Ga4Al3P4As3 in R3m, no. 160 was studied in LDA, where its electron effective mass equals 0.13 m_e. Within GGA-PBEsol, Li2CuSbS4 in I-4, no. 82 is found to have an electron effective mass of 0.30 m_e. Sn3S5Se in Cm, no. 8 was studied in r2SCAN+rVV10 (remark: doubtful), where its electron effective mass equals 0.41 m_e. Sr2MgPbS4 in P2/m, no. 10 was studied in GGA-PBEsol, where its electron effective mass equals 0.34 m_e. Na2AgTlCl6 in R3, no. 146 was studied in GAM, where its electron effective mass equals 0.59 m_e. Ba2GaVO6 in Fm-3m was studied in r²SCAN, where its electron effective mass equals 1.75 m_e. Mg4Se3O5 in R3, no. 146 was studied in LDA, where its electron effective mass equals 1.12 m_e. Within AM05, Sr6STeSe4 in C2/m, no. 12 (remark: doubtful) is found to have an electron effective mass of 0.39 m_e. MgZrIrGa in F-43m, no. 216 was studied in r²SCAN, where its electron effective mass equals 1.46 m_e. CdZn3SeTe3 in Amm2, no. 38 was studied in r2SCAN+SOC, where its electron effective mass equals 0.11 m_e. Within TASK, Au2CaSiSe2Te2 in C2, no. 5 is found to have an electron effective mass of 0.33 m_e. Within GGA-PBEsol, LuAlB2O6 in R-3 is found to have an electron effective mass of 1.33 m_e.